Computed values

interstitial H in amorphous In-Ga-Zn oxide (In:Ga:Zn = 2:1:2), 161-atom sample no. 7, Fermi level at the conduction band minimum, against ½H2 by HSE06 (relaxed in HSE06) (remark: a learned potential made the glass; not checked against measurements; includes a lasting rearrangement of the glass) → lowest formation energy over all sites for a hydroxyl next to two trapped electrons at charge -1 -0.28 eV
isolated neutral V–Sb diatomic system, energies in the center-of-mass system, classical scattering by the repulsive branch of the lowest state identified by scalar-relativistic LDA (remark: not checked against measurements) → MTCS at 100 eV 4.55 Å², MTCS at 300 eV 2.79 Å², MTCS at 1000 eV 1.44 Å², MTCS at 3000 eV 0.752 Å²